Within rev-vdW-DF2, HCOOH adsorbed on Mo(110) precovered with 1.1 PhMe per nm² (supercell area of 1.75 nm²) is found to have an adsorbate net charge from Bader charge analysis of -1.03 e, an adsorption-induced work function change of -0.16 eV and a harmonic ν_max of the adsorbate of 3481 cm⁻¹.